First-principles data

We ran r2SCAN+rVV10 on the reaction BH3(g) → BH2* + H* (dissociative adsorption) at the two atoms of one dimer (bare Si and bare Si) on 3C-SiC(001) (2×1), H-covered apart from the site (in-plane supercell area 1.52 nm²) and found that its zero-point vibrational energy (ZPVE) correction to the barrier height, measured from the adsorbed state is -0.02 eV, its ZPE(TS) − ZPE(separated reactants) is 0.06 eV, its change in zero-point energy on adsorption, before reaction is 0.09 eV and its zero-point vibrational contribution to the energy of reaction, with the separated reactants as the zero of energy and the product as the final state is 0.13 eV. When the reaction O-H* + GaMe2Cl → O-GaMeCl* + CH4 (first ligand exchange) on hydroxylated beta-Ga₂O₃ (010) surface with 5.8 terminal and 5.8 bridging OH groups per square nanometre (in-plane supercell area 1.37 nm²) is calculated with r2SCAN+rVV10, the zero-point vibrational energy (ZPVE) correction to the barrier height, measured from the adsorbed state is -0.13 eV, the ZPE(TS) − ZPE(separated reactants) is -0.08 eV, the change in zero-point energy on adsorption, before reaction is 0.05 eV and the ZPE contribution to the overall reaction energy, with reactants and products both at infinite separation is -0.03 eV. We ran r2SCAN+rVV10 on the etch step *TiF2 + *F → TiF3(g) (the Ti is an adatom, and takes F from the terrace) on Ti(0001) whose terrace holds 7.6 F atoms per nm² (1.19 nm² slab cell) (remark: r2SCAN+rVV10's magnetism here may be an artefact) and found that its ZPE(TS) − ZPE(IS) is -0.04 eV. We ran r2SCAN+rVV10 on the reaction Cl* + H* → HCl(g) (recombinative desorption) at two bonded surface atoms (Ga-Cl and As-H) on otherwise clean GaAs(111)A (2×2) (in-plane supercell area 1.66 nm²) and found that its E_ZPE(TS) − E_ZPE(initial state) is -0.09 eV and its ZPE contribution to the reaction energy, taken to the separated products is -0.05 eV. When the etch step (*N)2(*NH)Si(NH2) + HF(g) + HF(g) → (*N)2SiF(NH2)···*NH2 + HF(g) (HF adding across the Si-N back bond (to *NH), with a second HF as the proton's relay) on NH₂/NH-terminated a-Si₃N₄ (4.3 NH₂ nm⁻², 4.3 NH nm⁻²) (reactive Si, pre-reaction Si–N bond lengths 1.71, 1.71, 1.81, 1.85 Å, 1.16 nm² supercell) is calculated with r2SCAN+rVV10 (remark: a proton is already shared or passed in the adsorbed state; one patch of a glass that a learned potential made; one site of one small amorphous model; other bonds change too; the saddle covers only a later part of the step; the surface is metastable, as it has a lower form), the ZPE correction to Ea (adsorbed state → TS) is 0.04 eV. We ran r2SCAN+rVV10 on the etch step (*Ge)GeH3 + HCl(g) → *GeH + GeH3Cl(g) (HCl breaking the last Ge-Ge back bond) on (111) surface of germanium with every outermost atom terminated by a single hydrogen atom (A_cell = 1.25 nm²) and found that its ZPE correction to Ea (adsorbed state → TS) is 0.00 eV, its ΔZPE (separated reactants → TS) is 0.01 eV, its change in zero-point energy upon adsorption, before reaction is 0 eV and its zero-point vibrational energy (ZPVE) correction to the reaction energy, with reactants and products at infinite separation is 0.05 eV. We ran r2SCAN+rVV10 on the reaction P(SiH3)3(g) → P(SiH3)2* + SiH3* (dissociative adsorption; P(SiH3)2 goes to the Si adatom and SiH3 to the Si rest atom) at an adatom and the nearest rest atom (bare Si and bare Si) on clean Si(111)-(2×2) with adatoms (in-plane supercell area 1.54 nm²) (remark: the surface has already gained unpaired spins) and found that its zero-point vibrational energy (ZPVE) correction to the barrier height, measured from the adsorbed state is 0.01 eV and its change in zero-point energy on adsorption, before reaction is 0.02 eV. When the reaction O-Al(iBu)2* + H → O-Al(iBu)* + isobutane (ligand's removal by a hydrogen atom; following O-H* + Al(iBu)3 → O-Al(iBu)2* + isobutane; the grafted Al is bonded to one O and one OH of the surface) on OH-terminated α-cristobalite SiO₂(101) with 4.9 OH nm⁻² as single silanols (A_cell = 1.63 nm²) is calculated with r2SCAN+rVV10, the ΔZPE (adsorbed reactants → transition state) is 0.12 eV, the ΔZPE (separated reactants → transition state) is 0.13 eV and the ΔE_ZPE of reaction, separated products minus separated reactants is 0.30 eV. We ran r2SCAN+rVV10 on the reaction AlMe3 → AlMe2* + Me* (dissociative adsorption) on clean Ag(111) (in-plane supercell area 1.15 nm²) and found that its zero-point vibrational energy (ZPVE) correction to the barrier height, measured from the adsorbed state is -0.01 eV, its ZPE(TS) − ZPE(separated reactants) is 0.00 eV, its change in zero-point energy on adsorption, before reaction is 0.01 eV and its zero-point vibrational contribution to the energy of reaction, with the separated reactants as the zero of energy and the product as the final state is 0.00 eV. We ran r2SCAN+rVV10 on the reaction CH3* + H* → CH4(g) (recombinative desorption) at two bonded surface atoms (Ga-CH3 and Sb-H) on otherwise clean GaAs(110) (1.35 nm² cell) and found that its E_ZPE(TS) − E_ZPE(initial state) is -0.05 eV and its ZPE contribution to the reaction energy, taken to the separated products is 0.06 eV.